When Cr2MoRh9 in P-3m1, trigonal is calculated with DFT-PBEsol, the formation energy is -0.15 eV per atom.
When Cs2KRbAg2Sb2 in Pm is calculated with vdW-DF3-opt2, the formation energy is -0.41 eV per atom.
When Rb2CaCd2Te4 in C2/m is calculated with DFT-r2SCAN, the formation energy is -1.15 eV per atom.
We ran DFT-HSE06 on CaPt2Zr2 in I4/mmm, tetragonal and found that its formation energy is -0.94 eV per atom.